DFT results

1. otherwise H-terminated Si(001)-(2×1), reaction Ge2H6(g) → GeH3* + GeH3* (dissociative adsorption) at the two atoms of one dimer (bare Ge and bare Ge), surface cell area 2.36 nm²: r²SCAN+rVV10 Ge-Ge distance at the transition state (a bond that the reaction forms, shorter of two) 2.75 Å, Ge-Ge distance at the transition state (a bond that the reaction forms, longer of two) 3.40 Å, d(Ge–Ge) at the TS (bond cleaved) 2.68 Å, lower bound on ν‡ (imaginary mode, absolute value) 91 cm-1
2. Ge(110) surface with all other surface sites capped by H, reaction Ge2H6(g) → Ge2H5* + H* (dissociative adsorption) at two bonded surface atoms (bare Ge and bare Ge), surface cell area 1.36 nm²: r²SCAN+rVV10 d(Ge–Ge) at the TS (bond formed) 3.04 Å, transition-state interatomic distance of the H–Ge bond made in the reaction 1.68 Å, TS bond length of the Ge–H bond that is cleaved 1.83 Å, lower bound on ν‡ (imaginary mode, absolute value) 269 cm-1